DFT results

BaCu2S2 (I4/mmm) was studied in DFT (r2SCAN), where its wavenumber of the highest-lying longitudinal polar phonon equals 232 1/cm.